Task: estimate the r2SCAN+rVV10 result for bis(ethylbenzene)molybdenum adsorbed on a full inhibitor layer of acetylacetone (enol) (bound by Hacac + OH* → C5H7O2* + H2O; 3.6 per nm²) on amorphous Al2O3 surface with an OH density of 7.2 nm⁻² (1.11 nm² cell) (remark: crowded by its periodic images; one patch of a glass that a learned potential made; the slab has a lower form).
Answer: shortest intermolecular H···H contact (molecule to inhibitor) 2.09 Å, Δz of the precursor's Mo from the undisturbed layer's top heavy atom, positive above it 2.4 Å and net Bader charge on the adsorbed molecule -0.01 e

Q: What does r2SCAN+rVV10 give for (cyclopentadienyl)tris(dimethylamido)hafnium adsorbed on a full inhibitor layer of N,N-dimethylaniline (bound by PhNMe2 → C8H10N* + ½ H2; 2.0 per nm²) on clean W(110) surface (1.48 nm² cell)?
A: The shortest intermolecular H···H contact (molecule to inhibitor) is 2.13 Å, the Δz of the precursor's Hf from the undisturbed layer's top heavy atom, positive above it is 3.3 Å and the net Bader charge on the adsorbed molecule is -0.01 e.

Q: What does r2SCAN+rVV10 give for tricarbonyl(trimethylenemethane)ruthenium adsorbed on a full inhibitor layer of butyltrihydroxysilane (bound by Si(nBu)(OH)3 → SiC4H11O3* + ½ H2; 5.6 per nm²), less one molecule per cell, on pristine TiN(100) (1.78 nm² cell)?
A: The shortest intermolecular H···H contact (molecule to inhibitor) is 2.21 Å, the Δz of the precursor's Ru from the undisturbed layer's top heavy atom, positive above it is 1.6 Å and the net Bader charge on the adsorbed molecule is -0.01 e.

Task: estimate the r2SCAN+rVV10 result for (1-ethyl-1,4-cyclohexadiene)(ethylbenzene)ruthenium adsorbed on a full inhibitor layer of butylphosphonic acid (bound by BuPO3H2 + OH* → PC4H10O3* + H2O; 3.4 per nm²), less one molecule per cell, on amorphous SiO2 surface with an OH density of 4.1 nm⁻² (1.45 nm² cell) (remark: one patch of a glass that a learned potential made; the slab has a lower form).
Answer: shortest intermolecular H···H contact (molecule to inhibitor) 2.11 Å, Δz of the precursor's Ru from the undisturbed layer's top heavy atom, positive above it -1.6 Å and net Bader charge on the adsorbed molecule 0.01 e

Q: What does r2SCAN+rVV10 give for tricarbonyl(2,3-dimethylbutadiene)ruthenium adsorbed on a full inhibitor layer of acetic acid (bound by AcOH → C2H3O2* + ½ H2; 6.7 per nm²) on bare Cu(111) (1.48 nm² cell)?
A: The shortest intermolecular H···H contact (molecule to inhibitor) is 2.31 Å, the Δz of the precursor's Ru from the undisturbed layer's top heavy atom, positive above it is 3.9 Å and the net Bader charge on the adsorbed molecule is 0.00 e.

Task: estimate the r2SCAN+rVV10 result for (1-ethyl-1,4-cyclohexadiene)(ethylbenzene)ruthenium adsorbed on a full inhibitor layer of butanethiol (bound by BuSH → C4H9S* + ½ H2; 5.7 per nm²), less one molecule per cell, on clean Ru(0001) surface (1.57 nm² cell).
Answer: shortest intermolecular H···H contact (molecule to inhibitor) 2.17 Å, Δz of the precursor's Ru from the undisturbed layer's top heavy atom, positive above it 2.2 Å and net Bader charge on the adsorbed molecule 0.01 e